Relaxed structures from a DFT study of Sn on Zn's site near the interface of amorphous Al2O3 on amorphous InGaZn4O7

They can include metastable forms and reference structures, such as a clean host or a free molecule. Learned potentials proposed many of the starting structures, and made any amorphous part.

A periodic cell (Al52Ga11In11O155SnZn43), relaxed in HSE06:
273
Lattice="11 0 0 0 11 0 0 0 25.5228" pbc="T T T"
Zn 0.693 1.381 0.148
O 5.431 3.804 0.11
O 8.547 7.766 0.167
Al 10.691 4.593 0.326
Zn 2.21 6.985 0.371
Zn 10.518 7.9 0.431
Zn 5.09 8.628 0.366
Ga 6.591 0.488 0.479
In 7.523 5.89 0.625
O 7.019 9.745 0.564
O 3.208 8.833 0.748
Sn 8.655 2.455 1.427
O 3.014 5.624 1.4
O 6.016 7.242 1.457
O 3.925 1.834 1.678
O 10.865 1.412 1.862
O 6.842 1.438 2.041
O 7.464 4.276 2.072
O 10.923 4.496 2.1
O 0.907 7.605 2.079
In 7.781 8.482 2.12
In 5.555 3.253 2.285
Zn 4.462 6.525 2.395
Zn 1.395 5.701 2.58
O 8.805 6.672 2.592
Zn 2.418 8.876 2.601
Zn 10.854 10.81 2.834
O 9.568 9.38 2.957
Ga 3.083 0.959 3.095
Zn 0.377 2.793 3.158
O 1.8 10.612 3.162
O 4.73 4.884 3.385
Zn 10.485 7.668 3.514
In 8.901 4.866 3.637
O 3.826 7.92 3.642
O 6.993 9.629 3.626
O 4.484 0.064 3.861
Zn 6.375 0.706 3.876
O 2.224 2.444 3.86
O 5.69 2.568 4.341
Zn 5.325 8.971 4.434
O 1.91 5.501 4.48
O 10.206 3.439 4.649
Ga 8.688 10.02 4.603
O 10.317 0.147 4.82
In 3.336 3.906 4.77
Zn 5.728 5.705 4.853
O 0.896 8.356 4.868
O 9.92 6.317 5.091
Zn 2.6 7.344 5.083
Zn 1.053 10.299 5.244
O 7.562 5.03 5.285
O 7.716 0.43 5.376
O 6.34 7.368 5.545
Zn 4.293 0.47 5.747
In 0.335 4.85 5.761
O 8.903 8.652 5.817
Ga 8.113 6.877 5.922
Zn 9.441 1.52 5.962
O 4.65 4.621 6.136
O 2.446 0.228 6.243
In 6.486 3.232 6.189
O 5.121 9.743 6.207
In 10.727 7.94 6.6
O 1.805 3.606 6.67
O 3.249 7.741 6.856
Zn 6.665 10.802 6.919
O 5.407 1.469 7.028
Zn 1.54 1.665 7.048
O 8.226 2.473 7.159
Zn 5.319 8.121 7.22
O 0.56 6.17 7.445
O 0.749 9.472 7.481
Zn 2.782 9.594 7.479
O 10.728 1.48 7.617
O 8.721 6.915 7.748
Zn 4.712 5.113 8.017
O 6.29 4.053 8.207
Zn 2.329 6.8 8.245
Ga 1.983 3.85 8.534
O 5.612 6.772 8.546
O 6.788 9.68 8.475
Zn 4.26 1.194 8.579
Zn 9.724 2.869 8.567
Zn 0.052 10.83 8.653
Zn 7.017 2.369 8.807
Zn 7.333 5.644 8.847
O 2.582 2.14 8.895
O 3.853 10.316 8.94
Zn 10.262 5.733 8.979
O 3.124 5.136 9.128
In 8.335 8.527 9.147
O 0.414 4.014 9.435
O 8.81 4.479 9.365
O 9.524 10.13 9.712
O 5.699 1.419 9.941
O 2.372 7.753 9.866
O 8.577 2.05 10.091
Zn 5.716 10.257 10.104
O 10.471 7.134 10.291
O 1.189 10.975 10.259
O 7.551 7.106 10.428
Zn 5.543 7.293 10.407
In 2.864 9.624 10.703
Ga 8.581 0.379 10.832
In 2.157 1.702 10.978
Ga 8.436 3.687 11.12
Ga 1.11 7.274 11.079
Zn 3.481 5.113 11.243
O 4.775 8.856 11.253
Ga 5.416 2.481 11.4
O 6.619 3.9 11.371
Zn 0.417 4.409 11.401
Zn 10.802 9.98 11.407
O 7.189 10.402 11.386
O 3.715 3.19 11.507
Zn 8.998 6.965 11.739
O 3.491 0.33 11.824
O 9.611 4.941 11.861
O 4.956 6.151 11.95
O 1.721 5.778 12.064
O 1.215 8.824 12.056
O 9.808 0.433 12.18
O 0.742 2.662 12.162
O 9.419 8.657 12.665
Zn 6.479 5.307 12.786
O 8.473 2.642 12.9
Zn 4.738 7.857 12.984
Zn 7.759 9.587 13.034
O 5.636 1.641 13.139
Ga 10.2 1.982 13.129
Al 4.123 0.545 13.424
O 8.005 6.243 13.624
Zn 0.034 8.588 13.704
Zn 9.673 5.296 13.81
O 3.017 7.543 13.891
Al 2.021 6.079 14.043
Ga 7.122 2.427 14.118
Zn 4.314 3.261 14.08
O 6.345 8.332 14.106
Zn 1.573 2.701 14.155
O 2.734 4.438 14.242
O 0.24 6.679 14.25
O 3.192 1.67 14.294
O 6.189 4.071 14.344
O 4.232 9.996 14.337
O 0.198 1.264 14.436
O 10.554 3.751 14.4
O 7.217 10.641 14.615
O 1.247 9.645 14.848
Al 2.862 8.935 14.948
Al 7.565 7.321 14.979
Al 5.793 9.766 15.251
Al 0.371 0.013 15.568
O 7.8 1.889 15.771
O 9.025 7.838 15.854
Al 8.129 0.182 15.984
O 4.349 5.689 16.017
O 1.84 6.014 16.006
O 9.719 10.429 15.962
Al 10.768 3.786 16.116
Al 5.896 4.776 16.058
Al 0.207 6.711 16.07
O 4.591 3.244 16.165
Al 2.972 4.431 16.155
O 6.814 6.374 16.235
O 1.498 3.264 16.269
O 5.33 0.165 16.553
O 10.108 5.431 16.595
O 3.184 8.427 16.591
O 6.345 8.896 16.696
O 7.394 4.159 16.976
Al 9.73 8.97 16.966
O 0.902 0.549 17.073
Al 4.837 1.78 17.111
O 0.331 8.198 17.064
O 9.848 2.887 17.243
Al 3.496 6.49 17.4
Al 1.617 2.007 17.538
Al 7.962 2.543 17.519
Al 8.541 5.374 17.536
O 7.734 10.997 17.723
Al 6.411 7.456 17.79
Al 1.921 8.661 17.823
O 3.283 1.531 17.942
O 3.071 4.723 17.939
Al 6.077 10.24 17.967
O 6.168 2.333 18.203
O 5.007 6.572 18.436
O 7.767 6.596 18.569
O 2.402 7.197 18.61
O 9.483 9.428 18.666
O 2.206 10.037 18.84
O 1.087 2.942 18.932
O 8.787 1.893 19.074
Al 10.188 3.076 19.091
O 9.154 4.574 19.091
O 5.994 8.821 19.073
Al 8.936 0.134 19.226
Al 3.32 0.337 19.25
O 5.08 0.125 19.314
Al 2.505 4.185 19.494
Al 5.734 3.088 19.714
O 6.438 4.683 20.047
O 1.119 5.303 20.047
O 3.939 3.088 20.101
Al 8.167 5.624 20.145
Al 5.18 5.923 20.066
O 0.724 8.412 20.149
Al 9.998 8.497 20.057
O 10.667 0.251 20.26
Al 2.011 6.96 20.313
Al 1.171 10.146 20.422
O 9.333 6.986 20.459
Al 5.043 8.626 20.549
O 7.755 10.805 20.545
O 3.56 5.559 20.616
Al 6.101 0.327 20.839
O 2.446 0.409 20.793
O 10.505 3.036 20.93
O 3.318 8.311 20.948
O 5.906 2.051 21.139
O 5.858 7.144 21.176
Al 0.538 4.377 21.395
Al 10.732 1.435 21.65
O 9.505 9.178 21.634
O 5.303 9.967 21.64
Al 4.259 2.606 21.831
O 2.152 3.77 22.005
O 8.348 5.551 22.02
O 1.828 6.635 22.113
Al 9.021 7.295 22.178
Al 8.408 10.485 22.211
O 0.938 10.072 22.362
O 9.217 1.135 22.504
Al 3.264 5.321 22.476
Al 2.335 0.313 22.588
Al 2.982 8.046 22.716
O 3.951 1.138 22.771
O 4.688 4.061 22.795
O 1.053 1.621 22.902
O 10.761 4.828 22.937
O 6.829 0.306 22.975
O 7.629 7.915 23.014
O 4.211 6.803 23.13
Al 5.969 7.205 23.066
Al 8.942 4.593 23.337
O 10.431 7.49 23.254
O 7.535 3.391 23.389
Al 10.614 9.3 23.368
O 3.27 9.806 23.433
Al 5.054 10.539 23.357
Al 7.861 1.669 23.484
Al 0.816 6.359 23.632
Al 1.607 3.275 23.725
O 8.962 9.947 23.88
Al 6 4.202 23.99
O 2.256 5.083 24.051
O 5.757 8.856 24.085
O 6.496 5.866 24.218
O 1.951 7.842 24.192
Al 7.693 8.896 24.538
O 2.937 2.726 24.762
O 5.033 0.396 25.048
O 0.342 3.178 25.034
Al 2.13 9.537 24.957
O 9.048 4.74 25.133
O 0.308 9.498 25.067
O 7.949 1.492 25.228
O 2.225 0.283 25.369
O 0.33 6.158 25.394
Al 3.62 1.351 25.52
Zn 3.52 4.398 25.517

A periodic cell (Al52Ga11In11O155Zn44), relaxed in r2SCAN:
273
Lattice="11 0 0 0 11 0 0 0 25.5228" pbc="T T T"
Zn 3.503 4.445 -0.003
O 8.491 7.807 0.025
O 2.35 0.268 0.145
Al 3.662 1.428 0.062
O 5.506 4.044 0.099
Zn 5.111 8.617 0.39
Ga 6.784 0.637 0.546
Zn 9.552 2.831 0.516
Zn 1.956 7.068 0.648
O 7.054 9.822 0.571
In 7.156 5.543 0.695
O 3.224 8.799 0.899
Al 10.178 5.757 1.16
O 2.935 5.6 1.44
O 5.971 7.183 1.459
O 10.573 1.445 1.742
O 3.868 2.046 1.716
In 7.855 8.355 1.976
O 0.477 6.921 2.145
O 6.68 1.308 2.209
O 7.434 4.064 2.239
O 10.661 4.345 2.189
O 8.776 6.359 2.188
Zn 4.417 6.428 2.408
In 5.61 3.088 2.47
Zn 1.451 5.281 2.682
Zn 10.704 10.832 2.732
Zn 3.128 9.362 2.791
Ga 2.943 1.083 3.009
O 9.596 9.239 2.955
O 1.673 10.667 3.089
Zn 0.184 2.626 3.169
O 4.763 4.824 3.449
O 7.027 9.326 3.613
O 4.28 10.878 3.579
Zn 6.284 0.233 3.695
In 8.824 4.681 3.661
Zn 10.639 7.676 3.655
O 3.908 7.827 3.714
O 2.042 2.483 3.826
O 5.111 2.366 4.589
O 1.929 5.422 4.555
Zn 5.464 8.681 4.578
Ga 8.699 9.931 4.587
O 10.281 0.112 4.77
O 10.142 3.285 4.768
In 3.347 3.778 4.856
Zn 5.695 5.684 4.925
O 0.958 8.359 4.94
O 9.835 6.23 4.974
Zn 2.613 7.266 5.091
Zn 1.091 10.345 5.123
O 7.609 0.323 5.241
O 7.506 4.909 5.332
Zn 4.386 0.597 5.553
O 6.393 7.287 5.702
In 0.298 4.793 5.768
O 8.957 8.602 5.843
Zn 9.426 1.543 5.866
Ga 8.181 6.793 5.969
O 2.527 0.275 6.111
O 5.069 9.776 6.12
In 6.383 3.181 6.245
O 4.627 4.638 6.218
O 1.81 3.555 6.667
In 10.785 8.011 6.703
O 3.31 7.725 6.846
Zn 6.668 10.767 6.881
Zn 1.534 1.605 7
O 5.466 1.387 7.13
O 8.169 2.359 7.118
Zn 5.363 8.196 7.339
Zn 2.886 9.628 7.329
O 0.573 6.17 7.407
O 0.851 9.556 7.483
O 10.717 1.483 7.566
O 8.77 6.86 7.78
Zn 4.703 5.083 8.088
Zn 2.383 6.782 8.22
O 6.262 3.981 8.283
O 6.734 9.546 8.393
Zn 9.669 2.839 8.498
Ga 1.979 3.805 8.527
Zn 4.229 1.139 8.582
O 5.603 6.737 8.587
Zn 0.071 10.871 8.644
Zn 6.964 2.239 8.779
O 2.568 2.087 8.888
Zn 7.301 5.593 8.889
Zn 10.251 5.707 8.946
O 3.873 10.249 8.91
O 3.093 5.108 9.156
In 8.336 8.489 9.201
O 8.806 4.437 9.323
O 0.396 3.998 9.401
O 9.534 10.129 9.658
O 2.354 7.713 9.85
O 5.671 1.337 9.976
O 8.548 2.012 10.051
Zn 5.689 10.206 10.075
O 10.425 7.142 10.244
O 1.169 10.969 10.266
Zn 5.523 7.263 10.434
O 7.529 7.04 10.454
In 2.842 9.595 10.676
Ga 8.572 0.347 10.8
In 2.149 1.691 10.99
Ga 1.069 7.256 11.048
Ga 8.419 3.656 11.082
Zn 3.448 5.103 11.242
O 6.6 3.898 11.341
O 4.759 8.833 11.261
O 7.227 10.255 11.281
Ga 5.406 2.471 11.387
Zn 0.399 4.393 11.355
Zn 10.79 9.978 11.403
O 3.703 3.18 11.514
O 3.474 0.295 11.822
O 9.594 4.923 11.822
Zn 8.99 6.937 11.752
O 1.683 5.763 12.041
O 4.923 6.126 11.967
O 1.194 8.805 12.035
O 9.77 0.414 12.177
O 0.718 2.664 12.152
O 9.411 8.648 12.639
Zn 6.474 5.301 12.759
O 8.448 2.629 12.857
Zn 4.728 7.838 12.995
Zn 7.748 9.57 13.013
O 5.632 1.619 13.123
Ga 10.179 1.979 13.117
Al 4.113 0.528 13.419
O 7.999 6.23 13.602
Zn 0.023 8.596 13.685
Zn 9.654 5.263 13.774
O 2.991 7.527 13.863
Zn 4.303 3.269 14.048
Al 1.977 6.069 14.005
Ga 7.106 2.432 14.093
Zn 1.567 2.692 14.139
O 6.346 8.325 14.099
O 2.717 4.432 14.207
O 0.188 6.671 14.19
O 3.191 1.665 14.292
O 6.183 4.08 14.322
O 4.228 9.977 14.337
O 0.212 1.235 14.39
O 10.506 3.715 14.386
O 7.216 10.648 14.579
O 1.246 9.625 14.844
Al 2.86 8.905 14.94
Al 7.574 7.309 14.963
Al 5.799 9.767 15.241
Al 0.373 0.007 15.551
O 7.798 1.912 15.742
O 9.064 7.815 15.817
Al 8.137 0.205 15.946
O 1.772 6 15.946
O 9.712 10.422 15.926
Al 5.883 4.787 16.046
O 4.33 5.709 15.995
Al 0.138 6.72 16.017
O 4.585 3.269 16.133
Al 10.737 3.783 16.105
Al 2.934 4.462 16.125
O 1.474 3.268 16.241
O 6.809 6.387 16.229
O 5.332 0.175 16.532
O 10.075 5.421 16.579
O 3.186 8.38 16.581
O 6.402 8.92 16.692
Al 9.727 8.972 16.945
O 7.379 4.168 16.986
O 0.867 0.567 17.065
Al 4.834 1.805 17.072
O 0.32 8.185 17.054
O 9.829 2.884 17.249
Al 3.527 6.501 17.41
Al 1.598 2.025 17.523
Al 7.943 2.536 17.52
Al 8.527 5.385 17.548
O 7.742 0.073 17.699
Al 6.416 7.473 17.798
Al 1.91 8.619 17.818
O 3.276 1.56 17.892
O 3.041 4.745 17.916
Al 6.097 10.266 17.955
O 6.143 2.359 18.194
O 5.032 6.546 18.435
O 7.779 6.63 18.573
O 2.442 7.193 18.635
O 9.457 9.456 18.635
O 2.242 10.037 18.76
O 1.075 2.977 18.914
O 8.764 1.94 19.111
Al 10.178 3.115 19.105
O 9.159 4.618 19.111
O 5.953 8.841 19.063
Al 8.945 0.177 19.218
Al 3.349 0.343 19.164
O 5.1 0.155 19.279
Al 2.464 4.218 19.476
Al 5.722 3.135 19.705
Al 10.003 8.531 20.019
O 3.918 3.154 20.087
O 6.442 4.723 20.085
O 1.106 5.338 20.09
Al 5.16 5.952 20.097
O 0.728 8.428 20.051
O 10.709 0.295 20.199
Al 8.173 5.657 20.183
Al 2.029 6.986 20.347
Al 1.221 10.163 20.33
O 9.306 7.052 20.483
O 7.736 10.829 20.522
Al 5.024 8.687 20.574
O 2.513 0.433 20.702
O 3.53 5.617 20.656
Al 6.086 0.378 20.807
O 10.514 3.087 20.939
O 3.298 8.375 20.993
O 5.884 2.094 21.127
O 5.828 7.192 21.181
Al 0.522 4.426 21.455
Al 10.75 1.472 21.604
O 9.568 9.294 21.584
O 5.311 10.037 21.665
Al 4.219 2.652 21.818
O 2.116 3.793 22.079
O 8.39 5.617 22.096
O 1.802 6.704 22.175
Al 9.004 7.357 22.199
O 1.084 9.993 22.211
Al 8.375 10.522 22.194
Al 2.409 0.296 22.483
O 9.242 1.147 22.459
Al 3.221 5.353 22.541
O 3.977 1.168 22.752
O 1.117 1.531 22.797
O 4.667 4.105 22.778
Al 2.941 8.105 22.785
O 7.589 8.099 22.901
O 6.875 0.36 23.03
O 10.75 4.9 23.001
Al 5.951 7.28 23.054
O 4.186 6.855 23.169
O 10.452 7.63 23.247
Al 10.66 9.452 23.15
O 7.591 3.444 23.43
Al 5.099 10.662 23.409
Al 7.96 1.71 23.547
Al 8.969 4.698 23.496
O 3.291 9.881 23.511
Al 0.811 6.37 23.701
Al 1.507 3.197 23.802
Al 6.02 4.268 23.901
O 9.009 9.99 23.853
O 2.176 5.106 24.128
O 6.55 5.929 24.11
O 5.74 8.918 24.118
O 1.957 7.903 24.336
Al 7.647 9.01 24.498
O 2.94 2.754 24.757
O 0.114 2.742 24.856
O 0.38 9.822 24.907
Al 2.239 9.591 25.049
O 5.143 0.569 25.088
O 8.147 1.598 25.283
O 9.029 4.811 25.348
O 0.143 6.391 25.363
Zn 10.341 8.214 25.375
Zn 0.528 0.964 25.506
